Simulation summary

Within r²SCAN+rVV10, the reaction N-SiH(NMe2)2* + H → N-SiH(NMe2)* + HNMe2 (ligand's removal by a hydrogen atom; following N-H* + SiH(NMe2)3 → N-SiH(NMe2)2* + HNMe2; the grafted Si is bonded to one NH of the surface) on β-Si3N4(0001) with 6.0 NH2 and 6.0 NH per nm² (1.50 nm² cell) (remark: the saddle covers only part of the step) is found to have a Bader charge on the reacting Si atom in the transition state of 3.10 e, a Bader charge on the reacting N atom in the transition state of -1.37 e and a Bader charge on the reacting H atom in the transition state of -0.10 e.
Within r²SCAN+rVV10, the reaction SiMe3(NHSiMe3) → hmds* + H* (by N-H scission, opening one of the surface's Si-O bonds; SiMe3(NHSiMe3) = hexamethyldisilazane) on amorphous SiO2 film surface with an areal OH density of 4.1/nm² (1.45 nm² supercell) (remark: one patch of a glass that a learned potential made; the slab has a lower form) is found to have a Bader charge on the reacting Si atom in the transition state of 3.31 e, a Bader charge on the reacting O atom in the transition state of -1.56 e, a Bader charge on the reacting N atom in the transition state of -2.22 e and a Bader charge on the reacting H atom in the transition state of 0.56 e.
Within r²SCAN+rVV10, the reaction CH3* → CH2* + H* (decomposition of an adsorbed fragment; the group's H moves to a surface Si atom that is two bonds from its site) at two neighbouring atoms of a step's edge (Si-CH3 and bare Si) on 4H-SiC(000-1) with single-bilayer steps and hydrogen passivation everywhere but the reaction site (2.62 nm² surface cell) is found to have a Bader charge on the reacting Si atom in the transition state of 2.55 e, a Bader charge on the reacting C atom in the transition state of -0.82 e and a Bader charge on the reacting H atom in the transition state of -0.36 e.